First-principles data

TiVP4O14 (space group P1), neutral O interstitial, 40-atom cell by GGA-PBE => net spin magnetic moment per cell 2 Bohr magnetons, largest local spin magnetic moment μ_spin 0.772 Bohr magnetons
monoclinic B6N5P (space group Cm, No. 8), O substitutional on N (O_N) (site 3 of 5), site fraction 1/15 by GGA-PBE => net spin magnetic moment per cell 0.947 Bohr magnetons, largest local spin magnetic moment μ_spin 0.177 Bohr magnetons
Al4C3 (space group C2/m), neutral C vacancy (6-fold site), under +1.2% of biaxial strain in the (11-20) plane, 28-atom cell by GGA-PBE (remark: doubtful) => net spin magnetic moment per cell 0.001 Bohr magnetons
sillimanite (Al2SiO5) (space group Pnma), P substituting for O (next to 1 Si), 1 in 20 by r²SCAN => net spin magnetic moment per cell 1 Bohr magnetons, largest local spin magnetic moment μ_spin 0.383 Bohr magnetons